Computed values

$\mathrm{Mo_{Ge}}$ in Ge-I (neutral, 2 unpaired electrons, 1e20 defects/cm³) was studied in r2SCAN + T-matrix and Boltzmann transport (remark: this method missed its lab check; leaves out scattering by the defect's spin or reorientation), where its average mass-only phonon-defect scattering rate at 0.5 THz equals 0.0011 ns⁻¹, its average mass-only phonon-defect scattering rate at 1 THz equals 0.022 ns⁻¹, its average mass-only phonon-defect scattering rate at 1.5 THz equals 0.17 ns⁻¹, its average mass-only phonon-defect scattering rate at 2 THz equals 1.6 ns⁻¹, its average mass-only phonon-defect scattering rate at 3 THz equals 2.7 ns⁻¹ and its average mass-only phonon-defect scattering rate at 4 THz equals 1.0 ns⁻¹.
$\mathrm{P_{Si}}$ in 4H-SiC in P6$_3$mc, No. 186 (4H polytype, quasi-cubic (k) Si site, charge +1, no free-carrier scattering, 1e20 defects/cm³) was studied in HSE06 (partly with r2SCAN force constants) + T-matrix and Boltzmann transport (remark: the same calculation in r2SCAN missed its lab check on dopants that give free carriers), where its average mass-only phonon-defect scattering rate at 2 THz equals 0.00076 ns⁻¹, its average mass-only phonon-defect scattering rate at 3 THz equals 0.0041 ns⁻¹, its average mass-only phonon-defect scattering rate at 4 THz equals 0.014 ns⁻¹, its average mass-only phonon-defect scattering rate at 6 THz equals 0.092 ns⁻¹, its average mass-only phonon-defect scattering rate at 8 THz equals 0.64 ns⁻¹ and its average mass-only phonon-defect scattering rate at 12 THz equals 1.9 ns⁻¹.
Within PBEsol (partly with r2SCAN force constants) + T-matrix and Boltzmann transport, $\mathrm{Ge_{Al}}$ in sapphire (Al$_2$O$_3$) (charge +1, no free-carrier scattering, 1e20 defects/cm³) (remark: the same calculation in r2SCAN missed its lab check on dopants that give free carriers) is found to have an average mass-only phonon-defect scattering rate at 2 THz of 0.27 ns⁻¹, an average mass-only phonon-defect scattering rate at 3 THz of 1.9 ns⁻¹, an average mass-only phonon-defect scattering rate at 4 THz of 9.9 ns⁻¹, an average mass-only phonon-defect scattering rate at 6 THz of 140 ns⁻¹, an average mass-only phonon-defect scattering rate at 8 THz of 77 ns⁻¹ and an average mass-only phonon-defect scattering rate at 12 THz of 35 ns⁻¹.
Within r2SCAN + T-matrix and Boltzmann transport, $\mathrm{Ni_{B}}$ in c-BAs (charge -1, 2 unpaired electrons, no free-carrier scattering, 1e20 defects/cm³) (remark: this method missed its lab check on dopants that give free carriers; leaves out scattering by the defect's spin or reorientation) is found to have an average mass-only phonon-defect scattering rate at 1.5 THz of 0.10 ns⁻¹, an average mass-only phonon-defect scattering rate at 2 THz of 0.36 ns⁻¹, an average mass-only phonon-defect scattering rate at 3 THz of 2.8 ns⁻¹, an average mass-only phonon-defect scattering rate at 4 THz of 20 ns⁻¹, an average mass-only phonon-defect scattering rate at 6 THz of 18 ns⁻¹ and an average mass-only phonon-defect scattering rate at 8 THz of 8.5 ns⁻¹.